According to PBEsol, In4Al7GeP12 [No. 1] (close pair) has a theoretical largest energy gap near the Fermi level of 0.833 eV and a theoretical energy of the lowest unoccupied state relative to the highest occupied state of 0.195 eV.
At the vdW-DF3-opt2 level, a substitutional As impurity at the Si site (AsSi) (5-fold site) in Mg5Si3 [No. 69] (1 in 12) (remark: doubtful: it includes the strain energy of another functional's geometry) shows a substitution energy of -0.81 eV.